First-principles data

## orthorhombic (Pca2_1) Hf<sub>0.5</sub>Zr<sub>0.5</sub>O<sub>2</sub>(001) ferroelectric capacitor with Zr(0001) electrodes at zero bias, 8 cation planes thick, ordered alloy, hcp Zr strained to fit the film, abrupt single-domain model, polarization counted from cubic fluorite, polarized from bottom to top, with one O moved from the film's outermost layer into the electrode at the top interface, one per 79 Å², neutral cell
r²SCAN+rVV10 results
remark: not checked against measurements; the electrode is strained by up to 6.6%; an electrode reconstructed
distance from the emptied site to the nearest Zr (after relaxation): 2.08 Å
distance from the emptied site to the nearest O (after relaxation): 2.19 Å
distance from the emptied site to the nearest Hf (after relaxation): 1.96 Å
distance from the moved O to the nearest Zr (after relaxation): 2.19 Å

## orthorhombic (Pca2_1) Hf<sub>0.5</sub>Zr<sub>0.5</sub>O<sub>2</sub>(001) ferroelectric capacitor with Ag(111) electrodes at zero bias, 8 cation planes thick, ordered alloy, fcc Ag strained to fit the film, abrupt single-domain model, polarization counted from cubic fluorite, polarized from bottom to top, with one O moved from the film's outermost layer into the electrode at the bottom interface, one per 79 Å², neutral cell
r²SCAN+rVV10 results
remark: not checked against measurements
distance from the emptied site to the nearest Zr (after relaxation): 1.78 Å
distance from the emptied site to the nearest Ag (after relaxation): 1.76 Å
distance from the moved O to the nearest Ag (after relaxation): 2.26 Å